Simulation summary

At the HSE06 level, interstitial O in amorphous In-Ga-Zn-O with an In:Ga:Zn atomic ratio of 2:1:2 (site hosting a peroxide anion at net defect charge 0, cation–O distances 2.00 Å (Zn) and 2.14 Å (In) for one atom, 1.93 Å (Zn) and 2.27 Å (In) for the other, electron chemical potential at the CBM, ½O2 reference state) (remark: a learned potential made the glass; not checked against measurements, and a related check on crystals missed; one site in one model; includes a lasting rearrangement of the glass) shows a formation energy (charge -2) of -0.04 eV.
At the rev-vdW-DF2 level, SiFCH3 adsorbed on Mo/Si-terminated tetragonal MoSi2(110) (remark: this method missed its lab check) shows a formation energy (against CH4(g), SiH4(g), HF(g) and H2(g)) of -1.68 eV.
According to rev-vdW-DF2, SiH3SiHSiH3 on the Si-terminated (10-12) surface of NbSi2 precovered with 16.3 F/nm² (slab area 1.53 × 10⁻¹⁴ cm² per cell) (remark: this method missed its lab check on clean surfaces; the surface itself rearranges; the layer rearranges into a lower form than its reference; the layer has a lower arrangement that the search missed; may include a further rebuilding of the surface) has a formation energy (against SiH4(g) and H2(g)) of -0.35 eV.
At the r2SCAN+rVV10//rev-vdW-DF2 level, HfF2* on Hf/N-terminated HfN(100) (remark: the same calculation in rev-vdW-DF2 missed its lab check) shows a formation energy (against Hf(s), HF(g) and H2(g)) of -4.59 eV.
At the HSE06 level, In_Al defect near the interface between amorphous Al2O3 and the amorphous InGa3Zn2O8 beneath it (4.8 Å into the amorphous Al2O3 from interface 2, at a site bonded to 5 O, Fermi level at the VBM of amorphous InGa3Zn2O8, against tetragonal In and fcc Al) (remark: one site in one model; a hybrid's energy for a metal is a doubtful reference; not checked against measurements) shows a formation energy (charge 0) of 3.70 eV.
According to RPBE//rev-vdW-DF2, CH3CHI adsorbed on Ru(0001) precovered with 1.3 dmbd per nm² (1.59 nm² cell, dmbd: 2,3-dimethylbutadiene) (remark: the same calculation in rev-vdW-DF2 missed its lab check on clean surfaces) has a formation energy (against CH4(g), HI(g) and H2(g)) of 3.36 eV.
According to optB88-vdW//rev-vdW-DF2, CH3CCHC(CH3)O adsorbed on Al-terminated NiAl(100) (remark: the same calculation in rev-vdW-DF2 missed its lab check) has a formation energy (against CH4(g), H2O(g) and H2(g)) of 2.37 eV.
According to RPBE//rev-vdW-DF2, CCCC(CF)O adsorbed on Al/Cu-terminated η2-CuAl (001) (b < c < a axis convention) (remark: the same calculation in rev-vdW-DF2 missed its lab check; the surface itself rearranges) has a formation energy (against CH4(g), H2O(g), HF(g) and H2(g)) of 10.87 eV.
At the RPBE//rev-vdW-DF2 level, Ir(100) with adsorbed cyclo-CH2CH2CH2CH2CH2CH2CH2CH (remark: the same calculation in rev-vdW-DF2 missed its lab check) shows a formation energy (against CH4(g) and H2(g)) of 7.48 eV.
At the RPBE//rev-vdW-DF2 level, SiH3SiH2 adsorbed on Ru/Si-terminated CsCl-type RuSi(110) precovered with 7.2 Cl per nm² (slab area 0.97 × 10⁻¹⁴ cm² per cell) (remark: the same calculation in rev-vdW-DF2 missed its lab check on clean surfaces; the surface itself rearranges; an adsorbate has partly split) shows a formation energy (against SiH4(g) and H2(g)) of 0.31 eV.
At the r2SCAN+rVV10//rev-vdW-DF2 level, CH3O on CH2CHCHCH2/Mo(110) at a precoverage of 1.8 CH2CHCHCH2/nm² (slab area 1.12 × 10⁻¹⁴ cm² per cell) (remark: the same calculation in rev-vdW-DF2 missed its lab check on clean surfaces; the layer has a lower arrangement that the search missed) shows a formation energy (against CH4(g), H2O(g) and H2(g)) of -0.39 eV and a change in adsorption energy from the clean surface (positive if weaker) of 0.18 eV.
According to HSE06, an O vacancy holding one H in amorphous In-W oxide (In:W = 5:1) (mean over sites, Fermi level at the conduction band minimum, against ½O2 and ½H2) (remark: a learned potential made the glass; not checked against measurements; single trapped electrons weren't searched, and may be lower in hybrids; some of its traps are shallow in r2SCAN, and may ionise in a larger cell) has a formation energy (charge -1) of 4.03 eV.
According to r2SCAN+rVV10, S-on-O substitution near the interface between an amorphous HfO2 overlayer and a MoS2 monolayer (1.2 Å into the amorphous HfO2 from interface 1, at a site bonded to 3 Hf, Fermi level at the VBM of monolayer MoS2, against orthorhombic S8 and O2 molecules) (remark: one site in one model; includes a wider rearrangement of the stack; not checked against measurements) has a formation energy (charge +2) of 1.33 eV and a formation energy (charge +1) of 2.37 eV.
At the r2SCAN level, a Si vacancy near the interface of SiO2 on Si0.75Ge0.25(110) strained to Si (8.5 Å into the Si0.75Ge0.25 from interface 2, at a site bonded to 1 Ge + 3 Si, Fermi level at the VBM of Si0.75Ge0.25, against Si) (remark: one site in one model; a nearby site is lower; a lower state of another sort isn't counted; not checked against measurements) shows a formation energy (charge +1) of 3.87 eV, a formation energy (charge 0) of 3.52 eV and a formation energy (charge -2) of 4.49 eV.
According to r2SCAN+rVV10//rev-vdW-DF2, Rh(100) with adsorbed cyclo-CH(O)CHCHCH2CHCH (remark: the same calculation in rev-vdW-DF2 missed its lab check) has a formation energy (against H2O(g), CH4(g) and H2(g)) of 5.19 eV.
According to optB88-vdW//rev-vdW-DF2, Zr(cyclo[CCHCHCHCH])Cp adsorbed on Al-terminated D023-ZrAl3(110) (remark: the same calculation in rev-vdW-DF2 missed its lab check; an adsorbate's ring lies on the surface, and has nearly left its metal) has a formation energy (against Zr(s), CH4(g) and H2(g)) of 8.61 eV.